Computed values

interstitial O near the a-HfO₂/a-In₃GaZn₂O₈ interface, 5.1 Å from interface 1 in a-HfO₂, coordinated by 3 Hf and 1 O in the +2 charge state and by 3 Hf in the -2 charge state; HSE06 hybrid DFT (remark: one site in one model; a metastable level; includes a wider rearrangement of the stack; the defect moves or rebonds away from this site; this method missed its lab check); mass-weighted displacement ΔQ between charge states -1 and -2: 5.7 amu^½ Å
pre-reactive complex for gas-phase ligand exchange between GaF₃ and SiH(CH₃)₃ to form GaHF₂ and SiF(CH₃)₃, singlet state; PBE0-D3(BJ)//ωB97X-D3(BJ) (remark: not checked against measurements); enthalpy relative to the separated reactants at 298 K: -70.9 kJ/mol
a free-standing (0001) film of 7 cation layers cut from wurtzite (P63mc) ZnO, 2×2 cell, with 2 × (OH⁻ added on the positive face and H⁺ added on the negative face), doped with 1 Ga for Zn and 1 N for O per 36 Å² cell, dopants in the outermost cation layer at the polarization's negative face; r²SCAN+rVV10 (remark: not checked against measurements; sensitive to the arrangement of H); change in the vacuum level difference across the slab relative to the undoped slab (positively polarised face minus negatively polarised face): 0.01 eV
amorphous In-Ga oxide (In:Ga = 1:5), O atom (bonded to 3 Ga; 3.54 Å from the defect) at an O vacancy (charge +2; the missing O was bonded to 1 In and 2 Ga; nearest metals Ga at 1.7 Å, Ga at 2.3 Å, In at 2.5 Å, Ga at 3.0 Å and Ga at 3.2 Å); LAK on r²SCAN geometries (remark: such values missed their lab check; a learned potential made the glass); ¹⁷O quadrupole coupling constant (C_Q): 4.77 MHz
substitutional W on the Sc site at the Al₃Sc(111)/Ti(0001) coincidence interface, one solute atom per 0.87 nm², with Ti strained -1.6% and -1.6% to fit a 1:4 surface-cell match at 0° rotation; DFT (PBEsol) (remark: not checked against measurements; an idealized interface, with no sites tried inside the Ti); impurity segregation energy at the most favourable site with respect to a substitutional lattice site in bulk Al₃Sc (negative = exothermic): -1.11 eV
4H-silicon carbide, defect pair of vanadium at the Si position and interstitial C, 4H polytype, charge +3, Cs symmetry, atom: the defect's C, with 2 C and 1 V as neighbours; r2SCAN meta-GGA; on-site IFC along the stiffest principal axis (rest of the lattice fixed): 62.1 eV/Å²; intermediate principal value of the onsite force-constant tensor Φii (all other atoms clamped): 23.1 eV/Å²; on-site force constant along the softest direction (all other atoms fixed): 10.5 eV/Å²
amorphous InZnO_x (In/Zn = 5/1), O atom (bonded to 3 In; 3.28 Å from the defect) at an O vacancy (charge +2; the missing O was bonded to 3 In; nearest metals In at 2.1 Å, In at 2.1 Å, In at 2.7 Å, Zn at 3.0 Å and In at 3.8 Å); r2SCAN meta-GGA (remark: not checked against measurements; a learned potential made the glass; without the cell's charged background, about 0.2 eV higher per unit of positive charge; with the core hole its sign may differ); initial-state O 1s core-level binding energy shift relative to the O average in the defect-free film: -0.24 eV; initial-state oxygen 1s core-electron binding energy minus that of the same atom without the defect: 0.29 eV
reaction Ru(C2H5)Cp(CO)2* → RuCp(CO)2* + C2H5* on Ru(10-15) precovered with 8.9 CO per nm², slab area 1.69 × 10⁻¹⁴ cm² per cell; harmonic transition-state theory on RPBE//rev-vdW-DF2 (remark: the barrier may be far too high, as the path may not begin at the reactant's lowest pose; any barrier to entering the layer is left out; may be too fast, as any rise to the separated fragments isn't counted); log10 of the reactive uptake coefficient at 300 °C, excluding site blocking by the layer: -31.3
InMe3 adsorbed on Pt(111), with a quarter layer of O in fcc hollows (2×2), non-dissociative adsorption, θ = 0.94 nm⁻²; r²SCAN+rVV10 in VASP (remark: not checked against measurements; at best metastable, as a reacted form is lower in r2SCAN+rVV10); adsorption energy, defined as E(adsorbate/surface) − E(surface) − E(free adsorbate): -1.14 eV
a single Co adatom on Cu(111) under 3% of biaxial compression; r²SCAN+rVV10 (remark: not checked against measurements); ΔE_hop, easy direction: 0.012 eV
tetragonal (P4mm) PbTiO₃(001) sandwiched between RuO₂-terminated SrRuO₃(001) electrodes under short-circuit conditions, N = 17 cation planes, PbO-ended film, epitaxially strained cubic perovskite SrRuO₃ electrodes, abrupt interfaces, one polar domain, 100% La on the outermost cation sites at the top interface, P down (away from the top interface); r²SCAN+rVV10 (remark: not checked against measurements; sensitive to spin; carriers spilled into the film in r2SCAN+rVV10, so barriers and fields reflect a pinned band edge, not the interface); electric displacement field at the center of the film: 78.1 μC cm⁻²
HfO₂ (hafnium oxide) (space group Pca2₁), Ti_Hf-Oᵢ associate, defect charge -1, electron spin 1/2, point symmetry ~C1; HSE06 hybrid DFT (remark: this charge is never the stable one; the electron may be partly the host's own); net spin magnetization summed over all Hf sites: -0.01 electrons; net spin magnetization summed over all O sites: 1.03 electrons; net spin magnetization summed over all Ti sites: -0.02 electrons